Calculated properties

HSE06 with independent particles predicts that BiThPaO6 (Imm2) (wavelength: 589) has a linear absorption coefficient at a wavelength of 589 nm from HSE06 hybrid-functional bands of 0 per μm, a HSE06 high-frequency dielectric constant in the independent-particle approximation of 4.97 and a HSE06 Abbe number of 27.3.
In the lab, MgSiO3 (enstatite, Pbca) shows a band gap of 8.8 eV (300 K, normal-incidence specular reflectance). SCAN gives magnesium metasilicate (MgSiO3) (Fddd) a calculated minimum vertical gap between the valence and conduction bands of 6.39 eV.